According to PBEsol, tetragonal Ti2Nb2CN3(110) [P4mm] (8.7 Å film) has a N(E) within ~0.2 eV of E_F of 0.447 states/eV per atom. At the PBEsol level, tetragonal MgPtGa3(100) [I4mm] (5.7 Å film) (remark: doubtful) shows a N(E) within ~0.2 eV of E_F of 0.505 states/eV per atom. According to PBEsol, orthorhombic TaPt5(100) [Cmmm] (9.8 Å film) has a N(E) within ~0.2 eV of E_F of 0.784 states/eV per atom. At the AM05 level, tetragonal AuAg4Zn4(110) [I4/mmm] (12.4 Å film) shows a N(E) within ~0.2 eV of E_F of 0.255 states/eV per atom.